r²SCAN+rVV10 run on HgMo₃Te₂Se₄ in P-6m2 finished: magnetization M = 0.0 μB/atom